First-principles data

formula	space group	case	functional	result
FeRuBa2O6	#139	-	SOGGA	density of states within about 0.4 eV of the Fermi level 0.534 states/eV per atom; spin polarisation near the Fermi level 45.48 %; largest spin moment on one atom 3.735 μB
Ce2Pt4ZnAl3	P-4m2	-	PET-OMat-S (machine-learned potential)	elastic constant C44 42.95 GPa; Poisson's ratio (Hill average) 0.422; longitudinal speed of sound in a polycrystal 3.545 km/s; transverse speed of sound in a polycrystal 1.304 km/s; elastic Debye temperature 165.2 K
MgGeO3	#146	ε_biax = -2.4% in the (0001) plane	r2SCAN meta-GGA	electron effective mass 0.35 m_e
Cu2ZnSiS3Te	Cm	Cm order with 50% unlike pairs	PET-OMat-S (machine-learned potential)	volume 20 Å³/atom